Calculated properties

Q: What does vdW-DF2 give for ordered Si$_{0.5}$Ge$_{0.5}$ (space group Imm2, no. 44) (+1% equibiaxial strain in (010), other strain components zero)?
A: The calculated smallest direct gap is 0.677 eV.